Computed values

| Formula | Space group | System | Theory | Remark | Quadrupole coupling eQVzz/h of ¹¹⁵In [MHz] | Net spin on the atom (in its Voronoi cell) [electrons] |
|---|---|---|---|---|---|---|
| bixbyite In2O3 | Ia-3 | Te on O's site, charge +1, spin 1/2, about C1 symmetry, nucleus: In with 6 O at 2.13 to 2.22 Å, 5.51 Å from the atom with the most spin | r2SCAN on HSE06 geometries | this charge is never the stable one | -102 | 0.003 |